formula; space group; system; method; remark; result
La-Cu compound La3Cu; Pnma; -; r2SCAN; -; density of electronic states g(E) within roughly 0.4 eV on either side of the Fermi level 1.173 states/eV per atom
La2CoGe2; C2/m; Y substituting for La (11-fold site), 1 in 12; optPBE-vdW; -; density of electronic states g(E) within roughly 0.4 eV on either side of the Fermi level 0.825 states/eV per atom
4H-Ag; P63/mmc; Ga substituting for Ag (site 2 of 2), 25% Ga; PBEsol; -; density of electronic states g(E) within roughly 0.4 eV on either side of the Fermi level 0.246 states/eV per atom
Mg-Al-Sn compound Mg4AlSn; P4/mmm; neutral aluminum-site vacancy (V(Al)), periodic cell with 24 atoms; mTASK; -; density of electronic states g(E) within roughly 0.4 eV on either side of the Fermi level 0.233 states/eV per atom
RuB; Immm; Fe substituting for Ru, 12.5% Fe; PBEsol; -; density of electronic states g(E) within roughly 0.4 eV on either side of the Fermi level 0.359 states/eV per atom
HfTi5N5 (hafnium titanium nitride); P-1; -; GAM; -; density of electronic states g(E) within roughly 0.4 eV on either side of the Fermi level 0.493 states/eV per atom
SnSb3; Pmm2; -; r2SCAN; doubtful: the cell may not be fully relaxed; density of electronic states g(E) within roughly 0.4 eV on either side of the Fermi level 0.453 states/eV per atom
Sb1 Te1 U1; P4/nmm; neutral antimony-site vacancy (V(Sb)), periodic cell with 24 atoms; BEEF-vdW; -; "density of electronic states g(E) within roughly 0.4 eV on either side of the Fermi level 1.439 states/eV per atom; degree of spin polarisation around E_F 88.63 %; highest spin moment of any atom 2.677 Bohr magnetons"
Ca2CuO3; Immm; Te substituting for Ca, 1 in 10; HSE06; -; density of electronic states g(E) within roughly 0.4 eV on either side of the Fermi level 0.121 states/eV per atom
Bi1 Ga1 Ge2 Te5; R3m; neutral germanium-site vacancy (V(Ge)) (site 2 of 2), periodic cell with 36 atoms; vdW-DF; -; density of electronic states g(E) within roughly 0.4 eV on either side of the Fermi level 0.367 states/eV per atom
D019 WCo3; P63/mmc; Ag substituting for W, 1 in 6; AM05; -; "density of electronic states g(E) within roughly 0.4 eV on either side of the Fermi level 1.087 states/eV per atom; degree of spin polarisation around E_F -25.27 %; total spin moment per cell 10.5 Bohr magnetons; highest spin moment of any atom 0.905 Bohr magnetons"
β-copper monoselenide; -; bromine replacing selenium (Br(Se)) (4-fold site), 1-in-18 replacement; LDA; -; density of electronic states g(E) within roughly 0.4 eV on either side of the Fermi level 0.420 states/eV per atom
AlB2-type zirconium boride; -; cobalt replacing zirconium (Co(Zr)), 1-in-8 replacement; LDA+SOC; -; "density of electronic states g(E) within roughly 0.4 eV on either side of the Fermi level 0.259 states/eV per atom; total spin moment per cell 1.425 Bohr magnetons; highest spin moment of any atom 1.164 Bohr magnetons; highest atom-resolved orbital moment m_L in absolute value 0.071 Bohr magnetons"
HfZr3N (hafnium zirconium nitride); Pm-3m; -; LDA; -; density of electronic states g(E) within roughly 0.4 eV on either side of the Fermi level 0.862 states/eV per atom
Sc-Ag-Ga compound Sc2AgGa; P4/mmm; germanium replacing gallium (Ge(Ga)), 1-in-8 replacement; r2SCAN; -; density of electronic states g(E) within roughly 0.4 eV on either side of the Fermi level 0.664 states/eV per atom
S1 Se3 Te2 Zr3; P3m1; scandium replacing zirconium (Sc(Zr)) (site 3 of 3), 1-in-12 replacement; r2SCAN+D3(BJ); -; density of electronic states g(E) within roughly 0.4 eV on either side of the Fermi level 0.171 states/eV per atom